Computed values

Formula & Symmetry & Case & Functional & Remark & Result \\
\hline
amorphous ZnSnO3 & - & reaction Zn-O + H2O → Zn-OH + H-O of one molecule with one Zn-O bond, at one 2.06 Å bond picked as typical, with the attacked Zn bonded to 5 O, and the leaving O to 2 Sn and 2 Zn at angles of 104°, 109° and 110° to the bond & r²SCAN+rVV10 & this method missed its lab check on reaction energies; a learned potential made the glass; other bonds change too; the search is unsure in glasses with a metal; the energy may include a settling of the glass & free energy of reaction (each gas at 1 bar, 25 °C) 1.51 eV; free energy of reaction (each gas at 1 bar, 400 °C) 2.16 eV; free energy of reaction (each gas at 1 bar, 900 °C) 2.97 eV \\
Si(100)-(2×1), with one F on each dimer atom & - & one impact of a neutral 50 eV Ar atom, incident along the normal, on a line that passes 1.28 Å from F 1.5 Å above the top and 1.26 Å from Si at the top, slab at 0 K & r²SCAN molecular dynamics & not checked against measurements; one trajectory, not a mean & kinetic energy of the reflected Ar 3.10 eV; share of its energy that the reflected Ar keeps 6.2 %; exit angle of the reflected Ar (from the normal) 13 degrees; scattering angle of the reflected Ar (from its incident direction) 167 degrees \\
interstitial Ag in amorphous Zr$_2$Al$_2$O$_7$ & - & mean over the most stable site of each cell & HSE06 on r²SCAN geometries & not checked against measurements; a learned potential made the glass & transition level above valence band (+2/+1) 1.12 eV \\
CH$_3$CHCH adsorbed on Al-terminated D023-ZrAl$_3$(110) & - & - & rev-vdW-DF2 & - & shortest bond from adsorbate C to surface Al 2.03 Å; C-H bond length within the adsorbate 1.10 Å; longest C-C bond length within the adsorbate 1.50 Å \\
oxidation by H$_2$O$_2$(aq) combined with F⁻ of the germanium-silicon bond in the Ge(OH)$_3$-SiH$_3$ cluster used to model SiGe & - & microsolvated by 3 additional waters, 1 M etchant with its components preassociated, oxidation via a stepwise route & ωB97M-V/SMD//B3LYP-D4 & this method missed its lab check & Gibbs energy of the third intermediate relative to the separated reactants (with the bond broken and nothing in its place, 25 °C) -47.6 kJ/mol; Gibbs energy of the fourth transition state relative to the separated reactants (Si-F breaks, 25 °C) 4.5 kJ/mol; Gibbs energy of the fourth intermediate relative to the separated reactants (with the bond broken and nothing in its place, 25 °C) -18.9 kJ/mol; Gibbs energy of the fifth transition state relative to the separated reactants (Ge-O forms, O-O breaks and H transfer, 25 °C) 41.7 kJ/mol; Gibbs energy of the product complex relative to the separated reactants (25 °C) -453.3 kJ/mol \\
uncovered (110) face of molybdenum & - & Nb atom (in Cl2Nb; bonded to 2 Cl, and to 4 Mo of the surface) of reacted NbCl5 (split into Cl2Nb (on Mo) and 3 × Cl (on Mo)), adsorbed at an areal density of 0.89/nm² & RPBE ΔSCF on r²SCAN+rVV10 geometries & its lab check passed, but had no case like this; its calibration, in a metal, may not carry over; other products may be lower; less sure for a transition metal in a compound & core-level Nb 3d5/2 binding energy (from the Fermi level, calibrated to one measured line) 203.28 eV \\
isolated slab with 8 metal-atom layers built from bulk P42/nmc ZrO$_2$ in the (100) orientation & - & indexed to lattice parameters 3.6, 3.6 and 5.2 Å, peroxo groups on both faces, from 3 added O per 37 Å² cell on each & LDA on r²SCAN+rVV10 geometries & not checked against measurements; it may have no barrier to the lower form; only metastable & magnitude of the difference between its faces' vacuum levels 0.37 eV \\
bare InP(110) & - & etch step Cl2(g) → Cl (on 1 In and 1 P) + Cl (on 1 In), with the surface's In-P parted (Cl2 breaking its Cl-Cl bond), 1.47 nm² cell & transition-state theory on rev-vdW-DF2//r²SCAN+rVV10 & not checked against measurements & log10 of the rate constant of crossing the barrier in s⁻¹ (from the adsorbed state, 600 °C) 12.3 \\
the reaction ScCl3* + Si* → ScCl2* + SiCl* on Sc/Si-terminated ScSi(010) (axes c < a < b) & - & - & RPBE//rev-vdW-DF2 & this method puts whole depositions too far uphill; a bond is so stretched that an adsorbate may be little more than its pieces & reaction energy (each species adsorbed separately) 1.83 eV \\
C & Fd-3m & Nb on C's site, charge -1, spin 1, about Td symmetry, nucleus: Nb with 12 C at 1.90 to 2.59 Å, part of the defect and with the most spin & DD-PBE0 on HSE06 geometries & transition-metal guests' couplings missed their lab check; the orbital term is left out, and may be large & axial ⁹³Nb hyperfine coupling b (A∥ = a + 2b) 0.00 MHz \\
amorphous indium gallium oxide with an atomic In:Ga ratio of 1:5 & - & Ga atom (bonded to 4 O at 1.85 to 1.89 Å), melt-quench model no. 5, without defects & r²SCAN with semicore states & such values missed their lab check; a learned potential made the glass & quadrupole coupling C_Q of ⁷¹Ga 14.8 MHz \\
uncovered (111) face of gold & - & band of the antisymmetric C-H stretch of CH3 bonded to Si (6 modes per cell) at the reacting site after the step SiMe3(NMe2) → SiMe3* + NMe2*, A$_{cell}$ = 1.2 nm² & GGA-PBEsol & the real surface's full reconstruction is left out; the product may have lower forms & mean length of the stretching bonds 1.104 Å \\